Calculated properties

Q: What does r2SCAN give for diffusion of the interstitial O along the coincidence interface of Si-terminated NiSi2(111) with N-terminated TiN(111) (7:12 supercell match, relative rotation 10.9°, with the strain (-2.8% and -2.8%) applied to TiN) (remark: this method missed its lab check; an idealized interface; some host atoms leave their sites in the lowest form)?
A: The E<sub>seg</sub> relative to the same defect in bulk NiSi<sub>2</sub> (negative = bound) is -1.76 eV.